DFT results

Calculations on a neutral copper interstitial defect in trigonal MoSi₃C₄ (P3m1) (32-atom cell) with PBEsol yield a net μ_spin per cell of 0.002 μB and a maximum atom-resolved spin moment of 0.000 μB.
Calculations on substitutional selenium on the iodine site in rock-salt NaI (1 in 16) with PBE yield a net μ_spin per cell of 1 μB and a maximum atom-resolved spin moment of 0.294 μB.
Calculations on a neutral chlorine vacancy defect (site 2 of 3) in trigonal Mg₂Cl₃Br (P3m1) (24-atom cell) with r2SCAN yield a net μ_spin per cell of 1 μB and a maximum atom-resolved spin moment of 0.035 μB.
With PBE, we obtain for a neutral fluorine interstitial defect in cubic Ge₃N₄ (I4̄3d) (28-atom cell) a net μ_spin per cell of 1 μB and a maximum atom-resolved spin moment of 0.142 μB.